First-principles data

Task: estimate the transition-state theory on r2SCAN+rVV10 result for the reaction ethanedithiol → C2H5S2* + H* (by S-H scission, opening one of the surface's Si-O bonds; ethanedithiol = 1,2-ethanedithiol) on methylated amorphous SiO2 as a model for SiOCH, with 2.8 Si–CH3 nm⁻² and 1.4 OH nm⁻² (10 Pa gas pressure, 1.45 nm² cell) (remark: this method missed its lab check on sticking probabilities; one patch of a glass that a learned potential made; the product can fall back, so it assumes a further step that takes 1 s; the slab may have a lower form).
Answer: log10 of net reaction events per site per second at 150 °C, disregarding competing reactions -10.6, log10 of net reaction events per site per second at 250 °C, disregarding competing reactions -11.1, log10 of net reaction events per site per second at 350 °C, disregarding competing reactions -11.5 and log10 of net reaction events per site per second at 450 °C, disregarding competing reactions -11.7

Q: What does transition-state theory on r2SCAN+rVV10 give for the reaction [C2H3O2]* + MoO2(acac)2 → acac* + [C2H3O2]MoO2(acac) (MoO2(acac)2 = bis(acetylacetonato)dioxomolybdenum) at a full inhibitor layer of acetic acid (bound by AcOH + NH2* → C2H3O2* + NH3; 4.3 per nm²), less one molecule per cell, on a-Si3N4 with 4.3 NH2/nm² and 4.3 NH/nm² (10 Pa gas pressure, 1.16 nm² cell) (remark: not checked against measurements; a higher saddle may lie on the way; a structure isn't fully relaxed; crowded by its periodic images; from a constrained structure, not a true saddle; its edge-sharing tetrahedra may be unusually reactive; one patch of a glass that a learned potential made; the slab has a lower form; with estimated vibrations)?
A: The log10 of net reaction events per site per second at 150 °C, disregarding competing reactions is -32.0, the log10 of net reaction events per site per second at 250 °C, disregarding competing reactions is -26.6 and the log10 of net reaction events per site per second at 350 °C, disregarding competing reactions is -23.0.

Q: What does transition-state theory on r2SCAN+rVV10 give for the reaction Hf(NEtMe)4 → Hf(NEtMe)3* + NEtMe* (Hf(NEtMe)4 = tetrakis(ethylmethylamido)hafnium) at a full inhibitor layer of butylphosphonic acid (bound by BuPO3H2 → PC4H10O3* + ½ H2; 5.7 per nm²) on bare Ru(0001) (1.57 nm² cell, gas at 10 Pa) (remark: not checked against measurements; a surface atom is drawn up, over an unknown barrier; from a constrained structure, not a true saddle; the final products' energy is unknown; the reference layer relaxed to a lower form; the top may be a constrained point on the way into the layer; with estimated vibrations)?
A: The log10 of net reaction events per site per second at 150 °C, disregarding competing reactions is -84.6, the log10 of net reaction events per site per second at 250 °C, disregarding competing reactions is -69.7 and the log10 of net reaction events per site per second at 350 °C, disregarding competing reactions is -59.6.

Task: estimate the transition-state theory on r2SCAN+rVV10 result for the reaction MoCl5 → MoCl4* + Cl* at a full inhibitor layer of acetic acid (bound by AcOH + OH* → C2H3O2* + H2O; 4.1 per nm²) on a-TiO2 (4.1 OH/nm²) (10 Pa gas pressure, 1.46 nm² cell) (remark: not checked against measurements; one patch of a glass that a learned potential made; the product can fall back, so it assumes a further step that takes 1 s; with estimated vibrations).
Answer: log10 of net reaction events per site per second at 250 °C, disregarding competing reactions -8.0, log10 of net reaction events per site per second at 400 °C, disregarding competing reactions -9.4 and log10 of net reaction events per site per second at 550 °C, disregarding competing reactions -10.2

Task: estimate the transition-state theory on optB88-vdW//r2SCAN+rVV10 result for the reaction Si-H* + AsH3 → Si-AsH2* + H2 on Si(100) (2×1) reconstructed surface with every dimer atom capped by one H (10 Pa gas pressure, 1.18 nm² cell) (remark: r2SCAN+rVV10 missed its lab check on sticking probabilities; with estimated vibrations).
Answer: log10 of net reaction events per site per second at 150 °C, disregarding competing reactions -18.6, log10 of net reaction events per site per second at 250 °C, disregarding competing reactions -14.7, log10 of net reaction events per site per second at 350 °C, disregarding competing reactions -12.1 and log10 of net reaction events per site per second at 450 °C, disregarding competing reactions -10.1

Q: What does transition-state theory on optB88-vdW//r2SCAN+rVV10 give for the reaction Si2Cl6 → Si(SiCl3)Cl2* + Cl* at a full inhibitor layer of aniline (bound by aniline → C6H6N* + ½ H2; 2.0 per nm²) on clean tungsten (110) surface (10 Pa gas pressure, 1.48 nm² cell) (remark: not checked against measurements; from a constrained structure, not a true saddle; other bonds change too; the product can fall back, so it assumes a further step that takes 1 s; with estimated vibrations)?
A: The log10 of net reaction events per site per second at 250 °C, disregarding competing reactions is -1.0, the log10 of net reaction events per site per second at 400 °C, disregarding competing reactions is -0.9 and the log10 of net reaction events per site per second at 550 °C, disregarding competing reactions is -1.7.

Q: What does transition-state theory on optB88-vdW//r2SCAN+rVV10 give for the reaction O-H* + Hf(NEtMe)4 → O-Hf(NEtMe)3* + HNEtMe (Hf(NEtMe)4 = tetrakis(ethylmethylamido)hafnium) at a full inhibitor layer of trimethoxy(propyl)silane (bound by Si(nPr)(OMe)3 + H* → SiC5H13O2* + CH4O; 2.5 per nm²) on amorphous HfO2 with 6.7 OH per nm² (1.19 nm² cell, gas at 10 Pa) (remark: not checked against measurements; from a constrained structure, not a true saddle; one patch of a glass that a learned potential made; the final products' energy is unknown; with estimated vibrations)?
A: The log10 of net reaction events per site per second at 150 °C, disregarding competing reactions is -42.1, the log10 of net reaction events per site per second at 250 °C, disregarding competing reactions is -35.4 and the log10 of net reaction events per site per second at 350 °C, disregarding competing reactions is -30.9.

Q: What does transition-state theory on rev-vdW-DF2//r2SCAN+rVV10 give for the reaction O-[C3H9Si]* + WCl5 → O-WCl4* + [C3H9Si]Cl at a full inhibitor layer of (dimethylamino)trimethylsilane (bound by SiMe3(NMe2) + H* → SiC3H9* + C2H7N; 2.7 per nm²), less one molecule per cell, on a-Al2O3 (7.2 OH/nm²) (10 Pa gas pressure, 1.11 nm² cell) (remark: not checked against measurements; one patch of a glass that a learned potential made; the slab has a lower form; with estimated vibrations)?
A: The log10 of net reaction events per site per second at 250 °C, disregarding competing reactions is -4.1, the log10 of net reaction events per site per second at 400 °C, disregarding competing reactions is -3.4 and the log10 of net reaction events per site per second at 550 °C, disregarding competing reactions is -3.0.